First-principles data

ordered CdS<sub>0.8</sub>Se<sub>0.2</sub> (#82)
functional: SevenNet-0+D3(BJ) (machine-learned potential)
shear modulus (Hill average): 9.63 GPa
Young's modulus (Hill average): 27.33 GPa
elastic constant C11: 65.06 GPa
elastic constant C12: 48.67 GPa
elastic constant C13: 52.79 GPa
elastic constant C33: 62.26 GPa

AlW<sub>2</sub> (#164)
functional: EAM (force field)
shear modulus (Hill average): 73.44 GPa
Young's modulus (Hill average): 197.0 GPa
elastic constant C11: 317.0 GPa
elastic constant C12: 155.8 GPa
elastic constant C13: 141.8 GPa
elastic constant C33: 349.5 GPa

ordered MgTa<sub>2</sub>Se<sub>1.5</sub>S<sub>2.5</sub> (#6)
functional: PBEsol
shear modulus (Hill average): 55.10 GPa
Young's modulus (Hill average): 136.8 GPa
highest zone-centre vibration of the computed cell: 426.5 cm⁻¹
energy of mixing from MgTa2S4 and MgTa2Se4 in the Pnnm structure: 8.352 meV/atom
Poisson's ratio (Hill average): 0.241
longitudinal speed of sound in a polycrystal: 4.655 km/s

Fe2Co3Ga (P-3m1)
functional: PET-OMat-S (machine-learned potential)
shear modulus (Hill average): 83.04 GPa
Young's modulus (Hill average): 216.8 GPa
elastic constant C11: 331.8 GPa
elastic constant C12: 128.2 GPa
elastic constant C13: 98.81 GPa
elastic constant C33: 355.5 GPa